Simulation summary

amorphous InGaZnO$_4$ (a-InGaZnO$_4$), Zn atom (bonded to 5 O; 3.62 Å from the defect) at interstitial H (charge +1; as a hydroxyl; nearest metals Ga at 2.4 Å, Ga at 2.5 Å, In at 2.5 Å, In at 2.6 Å and Zn at 3.3 Å) by HSE06 on r2SCAN geometries (remark: such values missed their lab check; a learned potential made the glass) -> zinc-67 quadrupolar coupling C_Q -18.9 MHz